Calculated properties

When the aqueous cleavage of the Si-N bond of SiF3-NHSiF3 (a cluster model of silicon nitride) by water (3 further explicit waters, in pure water, associative path) is calculated with PBE0-D3(BJ)/SMD//B3LYP-D4 (remark: this method missed its lab check; in ωB97M-V/SMD it lies below a neighboring minimum, so is no barrier from that side), the Gibbs energy of the second transition state relative to the separated reactants (H transfer, 25 °C) is -19.9 kJ/mol. We ran PBE0-D3(BJ)/SMD//B3LYP-D4 on the aqueous cleavage of the Si-C bond of Si(OH)3-CH3 (a cluster model of a low-k organosilicate) by acid hydrolysis with H3O⁺ (2 further explicit waters, etchant at 1 mol/L, dissociative path) (remark: this method missed its lab check; in ωB97M-V/SMD it lies below a neighboring minimum, so is no barrier from that side; probably too high, as the hydronium must stay beside the bond) and found that its Gibbs energy of the second transition state relative to the separated reactants (H transfer, 25 °C) is 129.6 kJ/mol.